| compound | space group | case | theory | result |
|---|---|---|---|---|
| monoclinic Au1 In1 Pd4 | C2/m, monoclinic | at 6 GPa | r²SCAN | d_max from In to its first coordination shell 2.847 Å; volumetric strain -3.316 % |
| orthorhombic Hf3 In1 Ti1 | Imm2, orthorhombic | +3% uniaxial strain along [100] | r²SCAN | d_max from In to its first coordination shell 3.355 Å; strain averaged over the two transverse directions -1.241 % |
| monoclinic Ga1 In3 P2 Sb2 | Cm, monoclinic | at 2 GPa | r²SCAN | d_max from In to its first coordination shell 2.782 Å; volumetric strain -3.295 % |
| triclinic Au1 In1 Te2 | P1, triclinic | - | r²SCAN | d_max from In to its first coordination shell 2.936 Å |